Simulation summary

NbSiC2 in P63mc by PET-OMAD-S (machine-learned potential) -> compression modulus 194 GPa